ZrCuGeAs (space group #129), structure optimized with r2SCAN by HSE06 -> ballistic conductance per unit area across the (001) plane 0.102 ×10¹⁵ S/m², ballistic conductance per unit area across the (100) plane 0.242 ×10¹⁵ S/m², ballistic conductance per unit area across the (110) plane 0.209 ×10¹⁵ S/m², ballistic conductance per unit area across the (101) plane 0.230 ×10¹⁵ S/m², ballistic conductance per unit area across the (111) plane 0.204 ×10¹⁵ S/m²